GGA-PBE run on chromium niobate (CrNbO4) (Cmmm), ε_[010] = +1.5%, uniaxial finished: longest Nb–neighbour distance in the first coordination sphere = 2.015 Å, mean transverse normal strain = -0.209 %